titanium aluminum oxide (Ti4AlO2) (#194), (10-11)-oriented surface by r²SCAN -> surface energy 1.96 J/m2
aluminum molybdenum oxide (Al3MoO6) (#148), (11-23)-oriented surface by r2SCAN+U -> surface energy 1.95 J/m2
rock-salt magnesium monoxide(100) slab by r2SCAN+rVV10 -> surface energy 1.27 J/m2 [lab value: surface energy 1.2 J/m² (periclase, single crystal, (100) face, 298 K, cleavage)]
aluminum hafnium nitride (AlHf3N5) (#162), (2-1-11)-oriented surface by r²SCAN (remark: may be polar) -> surface energy 1.24 J/m2
(C3AsN3BrF7)(C3AsN3F8)3 (P1), (100) surface by r2SCAN+rVV10 -> surface energy 0.11 J/m2
niobium oxide (Nb5O4) (#87), (110)-oriented surface by PBEsol -> surface energy 0.88 J/m2
VSeS (Imma), (110) surface by r²SCAN -> surface energy 0.16 J/m2
La-Mg-Ir-Sn compound La4Mg6IrSn6 (#229), (110)-oriented surface by r²SCAN -> surface energy 1.00 J/m2
Mo2 O36 Ru1 Sc17 Ta1(001) slab (#1) by r²SCAN -> surface energy 0.85 J/m2
Be1 Ga2 N4 Si1(112) slab (#121) by r²SCAN (remark: may be polar) -> surface energy 2.81 J/m2
indium aluminum oxide (InAlO3) (#160), (11-20)-oriented surface by r²SCAN -> surface energy 1.45 J/m2
calcium manganese oxide (Ca6MnO8) (#225), (311)-oriented surface by r²SCAN -> surface energy 1.42 J/m2
lutetium hafnium zirconium nitride (LuHf2ZrN5) (#36), (001)-oriented surface by r²SCAN -> surface energy 1.70 J/m2
nickel arsenide (Ni2As) (#36), (150)-oriented surface, NSP calculation by r²SCAN -> surface energy 1.18 J/m2
K2MgSiO4 (Pca21), (201) surface by r²SCAN (remark: may be polar) -> surface energy 1.16 J/m2
Mg5Zn2O7 (Cmc21), (010) surface by r²SCAN -> surface energy 1.37 J/m2
TlCu3O4 (P4/mmm), (001) surface by r2SCAN+U+rVV10 -> surface energy 0.28 J/m2
LiNbO3-type lithium metatantalate(01-15) slab by r²SCAN -> surface energy 1.37 J/m2
gold bismuth antimonide (Au5Bi2Sb4) (#15), (001)-oriented surface by r2SCAN+D4 -> surface energy 0.60 J/m2
Ta-Pt-Zn compound Ta4PtZn2 (#65), (201)-oriented surface by r²SCAN -> surface energy 2.37 J/m2
niobium vanadium oxide (Nb2VO3) (#123), (100)-oriented surface by r²SCAN -> surface energy 1.43 J/m2
MgCdSi2P4 (Pc), (110) surface by r2SCAN+rVV10 (remark: may be polar) -> surface energy 0.99 J/m2
platinum indium germanide (Pt3InGe5) (#44), (010)-oriented surface by r²SCAN -> surface energy 0.84 J/m2
InAlS3 (P31c), (10-11) surface by r2SCAN+rVV10 -> surface energy 0.69 J/m2